Simulation summary

Within DFT-PBE, ordered In0.5Al0.5P0.5Sb0.5 [Pmm2] is found to have a compression modulus of 55 GPa.